Calculated properties

With PBEsol+DMFT, we obtain for orthorhombic Al$_6$NiRu$_3$ in Amm2 a largest lasting moment of a d shell in the paramagnet of 0.121 μB, a largest instantaneous moment of a d shell of 1.368 μB and a mass enhancement of the quasiparticles of 1.149.
Calculations on tetragonal Ag$_9$Cr$_2$Ti in P4/mmm with PBEsol+DMFT yield a largest lasting moment of a d shell in the paramagnet of 4.652 μB and a largest instantaneous moment of a d shell of 4.692 μB.
With PBEsol+DMFT, we obtain for Ni2BC in Pm a largest lasting moment of a d shell in the paramagnet of 0.095 μB, a largest instantaneous moment of a d shell of 1.050 μB and a mass enhancement of the quasiparticles of 1.354.
With PBEsol+DMFT, we obtain for trigonal Br$_6$MgMn in P312 a largest lasting moment of a d shell in the paramagnet of 3.339 μB and a largest instantaneous moment of a d shell of 3.545 μB.
Calculations on hexagonal AsMoTi in P$\bar{6}$2m with PBEsol+DMFT yield a largest lasting moment of a d shell in the paramagnet of 0.104 μB, a largest instantaneous moment of a d shell of 1.734 μB and a mass enhancement of the quasiparticles of 1.135.
With PBEsol+DMFT, we obtain for monoclinic C$_5$Ca$_4$FeNi$_2$ in C2/m (+3% biaxial strain in the (001) plane) (remark: not the ground state) a largest lasting moment of a d shell in the paramagnet of 2.109 μB and a largest instantaneous moment of a d shell of 2.412 μB.
Calculations on cubic NNb in Fm$\bar{3}$m with PBEsol+DMFT yield a largest lasting moment of a d shell in the paramagnet of 0.087 μB, a largest instantaneous moment of a d shell of 1.592 μB and a mass enhancement of the quasiparticles of 1.113.
With PBEsol+DMFT, we obtain for Ruddlesden–Popper O$_7$Ru$_2$Sr$_3$ in I4/mmm (+1.8% shear strain between [110] and [001]) a largest lasting moment of a d shell in the paramagnet of 1.190 μB, a largest instantaneous moment of a d shell of 1.833 μB and a mass enhancement of the quasiparticles of 2.564.